First-principles data

r²SCAN predicts that Cr2MnCoP2 (P2_1/m) has a formation energy from the elements of -0.55 eV per atom.